First-principles data

Within r2SCAN, a platinum-for-nickel substitution in nickel monosilicide (NiSi) [Pmmn] (1 in every 16 substituted) is found to have an electronic density of states near the Fermi level (within about 0.4 eV) of 0.280 states/eV per atom.
A sheet of HfZr3Se8 [P-3m1] (2 layers) was studied in rev-vdW-DF2, where its conduction-band effective mass equals 0.33 mₑ.
In substituting for Ti in rutile TiO2 [P42/mnm] (under +1.2% of biaxial strain in the (001) plane, 1 in 8) was studied in PBEsol, where its lattice constant a equals 4.649 Å, its c lattice constant equals 2.982 Å, its avg. dopant–NN distance (6 neighbors) equals 2.130 Å and its change in cell volume per atom equals 2.091 %.
Within PBE, a copper-for-cadmium substitution in ordered Zn0.75Cd0.25Se [P-43m] (1 in every 4 substituted) is found to have a lattice constant a of 5.811 Å, an avg. dopant–NN distance (4 neighbors) of 2.432 Å and a change in cell volume per atom of -2.270 %.
The (100) face of Cd1 Mg5 O6 [C2/m] (13.9 Å thick film) was studied in HSE06@PBE, where its theoretical E_g equals 2.5 eV.
In3Ga9TeSe2S9 [P31m] was studied in PBE+D3(BJ), where its directional harmonic mean hole mass ⟨1/m_h*⟩⁻¹ equals 0.351 mₑ and its InGa3SeS3–InGa3TeS3 mixing energy (P3m1 endmembers as reference) equals -2.846 meV per atom.
Within PBEsol, Ni1 Pd2 Pt1 [R3m] (remark: doubtful) is found to have an electronic density of states near the Fermi level (within about 0.4 eV) of 1.366 states/eV per atom.
Within PBE, Ag1 Cu2 S2 Ta1 Te2 [P2] is found to have a directional harmonic mean hole mass ⟨1/m_h*⟩⁻¹ of 0.575 mₑ and a Cu3TaS2Te2–Ag3TaS2Te2 mixing energy (Cmm2 endmembers as reference) of -8.665 meV per atom.
Within PBEsol, the (0001) face of hcp lead [P6_3/mmc] (17.5 Å thick film) is found to have an average nearest-neighbour interatomic distance of 3.411 Å, a film thickness t from the outermost nuclear positions of 14.34 Å and a minimum distance between any two atoms of 3.400 Å.
Within PBE+D3(BJ), a sheet of In3 S1 Se2 [Cm] (1-layer) is found to have an ionisation energy of 6.1 eV.
Within r2SCAN, a magnesium-for-aluminum substitution in layered hexagonal aluminum nitride (1 in every 16 substituted) is found to have a theoretical largest eigenvalue gap in the neighborhood of the Fermi level of 3.971 eV and a theoretical gap between the highest occupied and lowest unoccupied levels of 0.000 eV. In experiments on undoped AlN (hexagonal), the band gap is 6.2 eV (300 K, direct).
A chlorine-for-oxygen substitution (4-fold site) in yavapaiite-type BaGeP2O8 (1 in every 24 substituted) was studied in PBE+D3 (remark: doubtful: it includes the strain energy of another functional's geometry), where its ΔE_sub equals 4.1 eV.